Simulation summary

| crystal | symmetry | case | functional | remark | E_form [eV] |
|---|---|---|---|---|---|
| Al1 Hf1 Ir2 Sr1 | I-4m2, No. 119 | neutral vacant strontium site (VSr), 25-atom cell, from the pure elements | GAM | doubtful: it includes the strain energy of another functional's geometry | 2.35 |
| Ir1 Sn4 | C2/m, No. 12 | neutral vacant tin site (VSn), 30-atom cell, Ir-rich | vdW-DF-cx | doubtful: it includes the strain energy of another functional's geometry | 1.52 |
| YScAs2O8 | I-4m2 | neutral As-on-Sc antisite, 48-atom cell, from the pure elements | DFT-r2SCAN | - | 8.68 |
| Mo1 Re1 S8 V2 | Pmm2, No. 25 | neutral interstitial oxygen atom (O_i), 24-atom cell, from the pure elements | mBEEF | doubtful: it includes the strain energy of another functional's geometry | 1.66 |
| Mg2 Pt3 Si1 | R-3m, No. 166 | neutral magnesium-on-silicon antisite defect (MgSi), 24-atom cell, from the pure elements | rSCAN | doubtful: it includes the strain energy of another functional's geometry | 0.51 |
| Si3 Sn2 | I-4m2, No. 119 | neutral tin-on-silicon antisite defect (SnSi) (site 1 of 3), 30-atom cell, Si-rich | DFT-r2SCAN | - | -0.38 |
| Ca2AuNi3Ge4 | P-4m2 | neutral Ge-on-Ni antisite (4-fold site), 30-atom cell, from the pure elements | DFT-r2SCAN | - | 0.17 |
| Br6 Li2 Pd1 | P-31m, No. 162 | neutral vacant lithium site (VLi), 27-atom cell, from the pure elements | HSE06+D3(BJ) | doubtful: it includes the strain energy of another functional's geometry | 4.94 |